Calculations on Mo(CO)6 adsorbed on Si-terminated tetragonal MoSi2(112) precovered with 4.8 CH3 per nm² (1.65 nm² cell) with rev-vdW-DF2 yield a Mo–C bond distance in the adsorbate of 2.06 Å and a C–O bond distance in the adsorbate of 1.15 Å.